Calculations on the gas-phase reaction Hf(OMe)4 + H2O → Hf(OH)(OMe)3 + MeOH with transition-state theory on r²SCAN-D4//PBE0-D3(BJ) (remark: not checked against measurements; the saddle lies below the separated products; the reactants first form a complex; the barrier from the reactants' complex may be much higher) yield a base-10 logarithm of the per-molecule reaction rate in s⁻¹ at 200 °C and p(co-reactant) = 100 Pa of 4.8, a base-10 logarithm of the per-molecule reaction rate in s⁻¹ at 300 °C and p(co-reactant) = 100 Pa of 4.6 and a base-10 logarithm of the per-molecule reaction rate in s⁻¹ at 400 °C and p(co-reactant) = 100 Pa of 4.4.